First-principles data

| formula | case | theory | remark | result |
|---|---|---|---|---|
| GaEt3 adsorbed on bare Ge(100), with buckled dimers (p(2×2)) | coverage 0.78 per nm², intact | r²SCAN+rVV10 | at best metastable, as a reacted form is lower in r2SCAN+rVV10 | shortest bond from adsorbate Ga to surface Ge 2.62 Å; largest Ga-C bond length change upon adsorption 0.100 Å; largest C-H bond length change upon adsorption 0.015 Å |
| amorphous SiO2 with 4.1 OH per nm² | reaction O-H* + Ru(dmpd)2 → O-Ru(dmpd)* + Hdmpd (Ru(dmpd)2 = bis(2,4-dimethylpentadienyl)ruthenium) at a full inhibitor layer of bis(dimethylamino)dimethylsilane (bound by SiMe2(NMe2)2 + H* → SiC4H12N* + C2H7N; 2.1 per nm²), 1.45 nm² cell, gas at 10 Pa | transition-state theory on r²SCAN+rVV10 | not checked against measurements; from a constrained structure, not a true saddle; one patch of a glass that a learned potential made; the separated products may be too high; the slab has a lower form; with estimated vibrations | log10 of the site-normalised net rate (s⁻¹) at 150 °C, parallel reactions not considered -13.8; log10 of the site-normalised net rate (s⁻¹) at 250 °C, parallel reactions not considered -11.2; log10 of the site-normalised net rate (s⁻¹) at 350 °C, parallel reactions not considered -9.6 |
| hydroxylated monoclinic HfO2(-111), with 2.3 terminal OH and 2.3 bridging OH per nm², after replacing 1.5 OH per nm² by Cl | 1.31 nm² cell | r²SCAN+rVV10 | - | no. of broken back bonds (whole cell) 0.0 |
| gas-phase dissociative electron attachment e⁻ + Ir(acac)2 → Ir(acac) + acac⁻ | acac: acetylacetonato | PBE0-D3(BJ)//ωB97X-D3(BJ) | not checked against measurements | thermodynamic energy threshold E_thr at 0 K 2.34 eV |
| TiN(111), with a full layer of O in the places of the next N, and H on one O in three | reaction O-H* + HfCpCl3 → O-HfCl3* + CpH (HfCpCl3 = trichloro(cyclopentadienyl)hafnium), 0.93 nm² cell | r²SCAN+rVV10 | not checked against measurements | reaction energy before product desorption, relative to the separated reactants -1.46 eV; reaction energy from the separated reactants to the separated products -1.06 eV; gaseous product desorption energy 0.40 eV |
| pristine (010) facet of Pnma NiSi (smallest lattice constant b) | Si atom (in Br3Si; bonded to 3 Br, and to Si of the surface) of reacted SiBr4 (split into Br3Si (on Ni and Si) and Br (on Si)), adsorbed at a surface density of 0.89 × 10¹⁴ per cm² | RPBE ΔSCF on r²SCAN+rVV10 geometries | not checked against measurements; the thin slab distorts; the surface is metastable, as it has a lower form; other products may be lower | Si 2p3/2 binding energy shift relative to Si bonded to 4 Br in gas-phase SiBr4, with the work function of the adsorbate-free surface added -3.18 eV |
| unsupported 4-cation-layer slab model of the rutile (P42/mnm) TiO2 (110) surface | εxx = εyy = +2%, clean slab | r²SCAN+rVV10 | not checked against measurements | effective coordination number in cation layer 1 from the surface, averaged over both faces 4.9; effective coordination number in cation layer 2 from the surface, averaged over both faces 5.3 |
| gas-phase dissociative electron attachment e⁻ + Al(CH2tBu)Cl2 → Al(CH2tBu)Cl⁻ + Cl | - | B2GP-PLYP-D3(BJ)//ωB97X-D3(BJ) | not checked against measurements | thermodynamic energy threshold E_thr at 0 K 3.54 eV |